With r²SCAN+rVV10, we obtain for Na3BiO(OH)4·2H2O (P-1) an elastic modulus c24 of 0.4 GPa, an elastic modulus c25 of 0.2 GPa, an elastic modulus c26 of -4.4 GPa, an elastic modulus c34 of 2.4 GPa, an elastic modulus c35 of -3.0 GPa and an elastic modulus c36 of -2.6 GPa.

Calculations on C14H13NO4 (Pc) with r²SCAN+rVV10 yield an elastic modulus c46 of 3.6 GPa.

Calculations on cobalt(II) metavanadate (P21/c) with r²SCAN+U yield an elastic modulus c44 of 75.4 GPa, an elastic modulus c55 of 79.3 GPa, an elastic modulus c66 of 20.5 GPa, an elastic modulus c15 of -7.5 GPa, an elastic modulus c25 of -11.2 GPa and an elastic modulus c35 of -6.1 GPa.

Calculations on ordered LaMg0.5Zn1.5In2 (P-4m2) with r2SCAN yield an elastic modulus c11 of 105 GPa, an elastic modulus c12 of 34.8 GPa, an elastic modulus c13 of 47.7 GPa, an elastic modulus c33 of 97.4 GPa, an elastic modulus c44 of 44.8 GPa and an elastic modulus c66 of 41.5 GPa.

Calculations on B2 PdZr with r2SCAN (remark: elastically unstable) yield an elastic modulus c11 of 147 GPa, an elastic modulus c12 of 150 GPa and an elastic modulus c44 of 30.1 GPa.

With r2SCAN, we obtain for ordered Ga0.5Al1.5O3 (P-1) an elastic modulus c44 of 134 GPa, an elastic modulus c55 of 120 GPa, an elastic modulus c66 of 66.8 GPa, an elastic modulus c14 of -0.2 GPa, an elastic modulus c15 of -22.2 GPa and an elastic modulus c16 of -0.1 GPa.

With r²SCAN+U, we obtain for IrCoSr3O6 (C2/c) an elastic modulus c46 of -7.3 GPa.

With r2SCAN, we obtain for Y7La3 (C2/m) an elastic modulus c46 of 2.9 GPa.

Calculations on In2Co2Y2C (C2/m) with r2SCAN yield an elastic modulus c11 of 128 GPa, an elastic modulus c12 of 52.4 GPa, an elastic modulus c13 of 50.5 GPa, an elastic modulus c22 of 115 GPa, an elastic modulus c23 of 97.5 GPa and an elastic modulus c33 of 115 GPa.

Calculations on Ba7Al(BO3)6 (R-3) with r2SCAN yield an elastic modulus c11 of 98.2 GPa, an elastic modulus c12 of 40.2 GPa, an elastic modulus c13 of 57.2 GPa, an elastic modulus c33 of 131 GPa, an elastic modulus c44 of 25.3 GPa and an elastic modulus c14 of -0.3 GPa.

With r2SCAN, we obtain for Ag4Zn2Al5 (C2/m) an elastic modulus c44 of 57.7 GPa, an elastic modulus c55 of 64.2 GPa, an elastic modulus c66 of 33.0 GPa, an elastic modulus c15 of -5.3 GPa, an elastic modulus c25 of -0.7 GPa and an elastic modulus c35 of -5.1 GPa.

Calculations on Sn5Te7 (C2/m) with r²SCAN+rVV10 yield an elastic modulus c44 of 10.4 GPa, an elastic modulus c55 of 13.6 GPa, an elastic modulus c66 of 20.2 GPa, an elastic modulus c15 of -1.2 GPa, an elastic modulus c25 of 2.1 GPa and an elastic modulus c35 of -0.7 GPa.